First-principles data

Task: estimate the PET-OMat-S (machine-learned potential) result for TiTaSi4 (Amm2).
Answer: average volume per atom 14.7 Å³ per atom

Task: estimate the PET-OMat-S (machine-learned potential) result for HfSn5N8 (I-4).
Answer: bulk modulus B0 100 GPa